DFT results

1. 6H-CdI2 (P-3m1, trigonal): r2SCAN+rVV10 first-order pressure coefficient of the electronic gap -82.6 meV/GPa, computed V(dE_g/dV) 1.43 eV, computed dE_g^dir/d ln V 1.46 eV, incompressibility K 17.3 GPa [experimental value: CdI2 (CdI2 type, P-3m1): bulk modulus = 18.04 GPa (298 K, isothermal, Hill average from single-crystal constants, Brillouin scattering)]
2. Co3MnO8 (R-3m, rhombohedral): r2SCAN+U+rVV10 mean Bader charge on cobalt atoms 1.69 e, mean Bader charge on manganese atoms 2.00 e, mean Bader charge on oxygen atoms -0.88 e